Calculated properties

Cs2P2SO5 [Imm2], -2% biaxial strain in the (001) plane by PBEsol → mean atomic volume 22.8 A^3/atom